First-principles data

TlV2(P2O7)2 [#2] / r2SCAN+U / electron effective mass m*: 4.50 m_0
C10H10CdCl2N2 [P21/c] / r2SCAN+rVV10 / electron effective mass m*: 5.00 m_0
C17H16O4 [#1] / r2SCAN+rVV10 / electron effective mass m*: 6.50 m_0
LiAcTeO5 [C2/c] / r2SCAN meta-GGA / electron effective mass m*: 0.59 m_0